Simulation summary

Compound  Space group  Method  Calculated energy gap [eV]
Sc2InAlN4  P2/m, No. 10  mBJ  2.24
NaGaGe  P63/mmc  DFT (r2SCAN)  0.50